At the HSE06 on r²SCAN geometries level, an O atom (bonded to 1 In and 2 Ga; 2.34 Å from the defect) at an O vacancy holding one H (charge -1; as H on metal; the missing O was bonded to 3 Ga; nearest metals Ga at 1.6 Å, In at 2.2 Å, Ga at 2.3 Å, Ga at 2.9 Å and Ga at 3.4 Å) in amorphous In-Ga oxide (In:Ga = 1:2) (remark: such values missed their lab check; a learned potential made the glass; metals trap two of the electrons, and in HSE06 such forms are almost never as stable as charge +1) shows a NQCC C_Q for ¹⁷O of 5.34 MHz. According to HSE06 on r²SCAN geometries, an O atom (bonded to 3 In at 2.02 to 2.10 Å) in a-In–Ga–Zn–O with cation ratio In:Ga:Zn = 3:2:1 (melt-quench model no. 7, without defects) (remark: such values missed their lab check; a learned potential made the glass) has a NQCC C_Q for ¹⁷O of 5.62 MHz. According to r2SCAN meta-GGA, an O atom (bonded to 3 Ga; 2.89 Å from the defect) at interstitial H (charge -1; as a hydroxyl; nearest metals Ga at 2.4 Å, Ga at 2.6 Å, Zn at 2.6 Å, Ga at 2.7 Å and Zn at 2.9 Å) in amorphous Ga-Zn-O with Ga:Zn = 5:1 (remark: such values missed their lab check; a learned potential made the glass; metals trap two of the electrons; includes a lasting rearrangement of the glass) has a NQCC C_Q for ¹⁷O of 5.68 MHz and an asymmetry ηQ of the quadrupole coupling tensor of 0.69. At the r2SCAN meta-GGA level, an O atom (bonded to 3 Ga; 2.71 Å from the defect) at an O vacancy with one H 3.0 Å away (charge -1; as H on metal; the missing O was bonded to 3 Ga; the metals nearest to the vacant site are Ga at 1.0 Å, Ga at 1.8 Å, Ga at 2.5 Å, Ga at 3.0 Å and Ga at 3.2 Å) in amorphous Ga₂O₃ (remark: such values missed their lab check; a learned potential made the glass; metals trap two of the electrons; includes a lasting rearrangement of the glass) shows a NQCC C_Q for ¹⁷O of 5.85 MHz and an asymmetry ηQ of the quadrupole coupling tensor of 0.39.